Crystal  System  Functional  Remark  Activation energy from the adsorbed state [eV]  TS energy relative to isolated reactants [eV]  Reverse activation barrier with respect to the adsorbed final state [eV]
hydroxylated (101) face of α-cristobalite (SiO2) bearing 4.9 Q³ silanols per nm²  etch step (*NH)2(*O)SiF + HF(g) + H2O(g) → (*NH)2SiF2 + *OH + H2O(g) (HF breaking the Si-O back bond, with H2O as the proton's relay; NH in place of two of the site's O neighbours), 1.63 nm² supercell  rev-vdW-DF2//r2SCAN+rVV10  r2SCAN+rVV10 missed its lab check on barriers; a lower path may exist  1.90  0.65  1.40